Calculated properties

Calculations on CrNi6Rh (P-6m2) with r2SCAN yield an average imaginary part of the interband relative permittivity (800–2500 nm) of 66. Calculations on Sc6AsN2S3 (C2/m) with r2SCAN yield an average imaginary part of the interband relative permittivity (800–2500 nm) of 20. With r2SCAN, we obtain for ScZrInAl (P4mm) an average imaginary part of the interband relative permittivity (800–2500 nm) of 30. Calculations on AuRhTe4 (P2/m) with r2SCAN+rVV10 yield an average imaginary part of the interband relative permittivity (800–2500 nm) of 23. With r2SCAN, we obtain for MnRhGe (P-62m) an average imaginary part of the interband relative permittivity (800–2500 nm) of 26. Calculations on Sc2AuGa2 (P4/mbm) with r2SCAN yield an average imaginary part of the interband relative permittivity (800–2500 nm) of 30. With r2SCAN, we obtain for MgZr2Sn (I4/mmm) an average imaginary part of the interband relative permittivity (800–2500 nm) of 27. Calculations on AuTi3S6 (R-3) with r2SCAN yield an average imaginary part of the interband relative permittivity (800–2500 nm) of 12. With r2SCAN, we obtain for Zr10Al3Sb3 (P-62m) an average imaginary part of the interband relative permittivity (800–2500 nm) of 32. Calculations on La3Rh4Ge4 (Immm) with r2SCAN yield an average imaginary part of the interband relative permittivity (800–2500 nm) of 38. With r2SCAN, we obtain for Pd2Cu (I4/mmm) an average imaginary part of the interband relative permittivity (800–2500 nm) of 39. Calculations on ThReBr (P-3m1) with r2SCAN+rVV10 yield an average imaginary part of the interband relative permittivity (800–2500 nm) of 10. Calculations on Ca2AgGe (Fm-3m) with r2SCAN yield an average imaginary part of the interband relative permittivity (800–2500 nm) of 17. Calculations on Sr2Au6In (P-3m1) with r2SCAN yield an average imaginary part of the interband relative permittivity (800–2500 nm) of 39. With r2SCAN, we obtain for W4Cr3 (P6/mmm) an average imaginary part of the interband relative permittivity (800–2500 nm) of 54. Calculations on ZrTaC (C2/m) with r2SCAN yield an average imaginary part of the interband relative permittivity (800–2500 nm) of 25.